Computed values

formula & space group & case & theory & remark & result \\
\hline
AuAl$_{2}$ & Fm$\bar{3}$m & Mn on the Al site ($\mathrm{Mn_{Al}}$), rich limits set by the pure elements or spontaneous vacancies, ignoring other compounds & PBEsol on r²SCAN geometries & not checked against measurements & heat of solution of bulk manganese at the Au-rich limit 0.71 eV; heat of solution of bulk manganese at the Al-rich limit 1.39 eV \\
W diffusion along the coincidence interface of Ir(111) with Si-terminated 3C-SiC(111) & - & matched at 4:3 surface cells, rotated by 30°, SiC strained by 1.9% and 1.9% & PBEsol & the same calculation in r2SCAN missed its lab check; an idealized interface & segregation energy, E$_{seg}$, with respect to the most stable bulk site in Ir (negative for attraction) -0.07 eV \\
indium gallium oxide (amorphous, 1 In per 5 Ga) & - & O atom (bonded to 4 Ga; 3.25 Å from the defect) at an O vacancy holding two H (charge +2; as one H on metal and a hydroxyl; the missing O was bonded to 1 In and 2 Ga; nearest metals Ga at 1.8 Å, Ga at 1.9 Å, In at 2.3 Å, Ga at 3.1 Å and Ga at 3.3 Å) & r²SCAN & not checked against measurements; a learned potential made the glass; without the cell's charged background, about 0.2 eV higher per unit of positive charge; with the core hole its sign may differ & initial-state O 1s core-level shift (CLS) from the mean O binding energy in the defect-free film 0.49 eV; O 1s binding energy shift without final-state effects, relative to the same atom in the absence of the defect 0.07 eV \\
RuSi & Pm-3m & under a constant hydrostatic tension of 2 GPa, in tension along [111], other stresses relaxed, stress and strain counted from the hydrostatic state & r²SCAN & past the first instability in r2SCAN & smallest ruthenium–silicon separation at maximum stress between atoms that were neighbours at zero strain 2.48 Å; d$_{max}$(Ru–Si) at peak stress over pairs that are neighbors at zero strain 3.10 Å; shortest Ru–Ru bond length at peak stress among bonds present in the unstrained crystal 3.05 Å; length of the longest original Ru–Ru bond at the stress maximum 3.05 Å; shortest Si–Si bond length at peak stress among bonds present in the unstrained crystal 3.05 Å; length of the longest original Si–Si bond at the stress maximum 3.05 Å \\
fully H-terminated Si(110) surface dosed with a further 9.6 H atoms per nm² & - & recoil ejection of H from the surface, kick along the outward normal to the H atom, which has 1 H-Si bond to the surface and is outermost, 1.25 nm² cell at 0 K & r²SCAN molecular dynamics & not checked against measurements & outward E$_{kin}$ of H after escape (estimate for 3.933 eV recoil) 0.08 eV; outward E$_{kin}$ of H after escape (estimate for 5.514 eV recoil) 1.73 eV \\
reaction Ru(dmbd)(CO)3* + O* → Ru(CO)3* + CH3C(CH2)C(CH3)CH2O* on Ru(10-15) precovered with 5.9 O per nm² & - & 1.69 nm² cell, dmbd: 2,3-dimethylbutadiene & RPBE//rev-vdW-DF2 & the layer rearranges into a higher form than its reference, and a lower one may exist; the search may have missed a lower arrangement of the layer; the clean surface was searched harder than the layer; only an estimate, as no saddle converged; it binds differently on the clean surface; the clean surface's cell may differ in width & E$_{TS}$(covered) − E$_{TS}$(clean), both relative to the gas phase 1.94 eV \\
the aqueous cleavage of the Si-Sb bond of SiH2(OH)-SbH2 (a cluster model of antimony-doped silicon) by HF with H3O⁺ & - & 3 further explicit waters, etchant at 1 mol/L, its parts already together, associative path & ωB97M-V/C-PCM//B3LYP-D4 & this method missed its lab check & ΔG‡ at 25 °C (maximum rise in G from the reactants or any prior minimum) 86.6 kJ/mol; log10 of the Eyring rate constant per bond (s⁻¹) at 25 °C and 1 M preassociated etchant -2.4 \\
monoclinic ZrO2 & P21/c & Ta on Zr's site next to interstitial H, charge +1, spin 1/2, about C1 symmetry, nucleus: H with 1 O at 0.98 Å and 1 Ta at 2.36 Å, part of the defect, 2.36 Å from the atom with the most spin & PBEsol on HSE06 geometries & this charge is never the stable one & ¹H Fermi contact coupling 17.6 MHz; T(¹H) (A∥ = A$_{iso}$ + 2T) 3.63 MHz; net spin within the atom's Voronoi cell 0.020 electrons \\
interstitial O near the interface of SiO2 on Si(110) & - & 0.5 Å into the Si from interface 2, bonded to 2 Si at charge 0 & TASK & one site in one model; shallow levels aren't counted & Fermi-level-independent charge state within the band gap of Si 0.00 e \\
NH$_{3}$* → NH$_{2}$* + H* on Rh(211) already carrying 5.6 × 10¹⁴ Cl adatoms/cm² & - & 1.07 nm² cell & r²SCAN+rVV10//rev-vdW-DF2 & the same calculation in rev-vdW-DF2 missed its lab check on clean surfaces' barriers; the barrier may be too high, as the path starts above the reactants' lowest state; the layer rearranges into a higher form than its reference, and a lower one may exist; the slab's lower magnetic state isn't used & forward barrier E$_{a}$,fwd, referenced to the adsorbed reactant 1.68 eV; reverse activation energy relative to the separately adsorbed products 1.12 eV; E$_{TS}$(covered) − E$_{TS}$(clean), both relative to the gas phase 0.54 eV \\
GaAl7N8 & Cm & Sc on Al's site, an ordered alloy, on the 2a site with 4 N neighbours at a mean 1.90 Å & DD-RSH-CAM & - & ZPL of the conduction-band-to-defect transition (initial charge state +1) 5.76 eV; Franck-Condon shift d$_{FC}$ for capture of an electron by a center of charge +1 0.84 eV; average phonon energy ⟨ħω⟩ for electron trapping at a defect of charge +1 74 meV; HR factor S, lower limit (e⁻ capture, charge state +1) 11.3; classical barrier for electron capture by multiphonon emission at a center of charge +1 7.22 eV; vertical emission energy for radiative electron capture by the +1 state 4.92 eV \\
amorphous Si3N4 with 4.3 NH2 and 4.3 NH per nm² & - & etch step (*N)SiF3 + HF(g) → *NH + SiF4(g) (HF breaking the last Si-N back bond, with a neighbouring group of the surface as the proton's relay; once the site has reacted with 2 HF), at the Si that starts bonded to F at 1.57, F at 1.58, F at 1.59 and N at 1.68 Å, whose 1.68 Å bond breaks, 1.16 nm² cell & rev-vdW-DF2//r²SCAN+rVV10 & r2SCAN+rVV10 missed its lab check on barriers; a higher saddle may lie on the way; its edge-sharing tetrahedra may be unusually reactive; one patch of a glass that a learned potential made; one site of one small amorphous model; the reference surface relaxed to a lower form; the surface is metastable, as it has a lower form & forward barrier from the adsorbed state 0.53 eV; E(TS) − E(separated reactants) -0.28 eV; reverse barrier from an intermediate 0.92 eV; overall reaction barrier, taken as the greatest climb from any state to a later one on the energy profile including desorption 0.53 eV \\
zinc-blende GaP & - & Ru on the Ga site ($\mathrm{Ru_{Ga}}$), in its lowest form at each charge & DD-r²SCAN & not checked against measurements & relaxation volume in charge state 0 -4.0 Å3; biaxial strain coefficient of the defect formation energy ((001) plane, tensile positive), lowest value over all orientations, charge state 0 -12 meV/%; maximum dE_f/dε over defect orientations for biaxial tensile strain in the (001) plane, charge state 0 45 meV/%; rate of change of the formation energy with uniaxial-stress tensile strain along [110], q = 0, lowest value over orientations -41 meV/%; maximum ∂E$_{form}$/∂ε over orientations, uniaxial tension along [110] with lateral relaxation, charge state 0 29 meV/% \\
Si dangling bond backed by Si_2O, with added SH, in the interface region of HfSiO$_{4}$ on a Si(001) substrate & - & 0.6 Å into the Si from interface 2, the lower (001) face of Si against HfSiO4 & HISS & one site in one model; the site was built around H, so may be tight; a lower structure may be missing; not checked against measurements & passivation reaction energy (negative if exothermic) exchanging atoms with orthorhombic S8 and H2 molecules (Fermi level at mid-gap of Si) -1.50 eV; H$_{2}$S passivation energy E$_{pass}$ with 1/2 H$_{2}$ evolved (E$_{F}$ = E$_{v}$ + E$_{g}$/2 of Si, exothermic if negative) -1.00 eV \\
Al(C$_{2}$H$_{5}$)F$_{2}$ adsorbate on D0₂₃-type ZrAl$_{3}$(110), Al termination & - & - & optB88-vdW//rev-vdW-DF2 & the same calculation in rev-vdW-DF2 missed its lab check & adsorption energy E$_{ads}$ (negative = bound) -2.10 eV; energy of formation from Al(s), CH$_{4}$(g), HF(g) and H$_{2}$(g) -3.65 eV \\
IrO$_{2}$ & P4$_{2}$/mnm & rutile-type structure, in shear on (001) along [010], other stresses relaxed & r²SCAN & run without spin, though a magnetic state lies lower at the highest stress & frequency of the softest non-translational phonon mode in a small supercell under 35% shear strain (negative values denote imaginary modes) 2.08 THz \\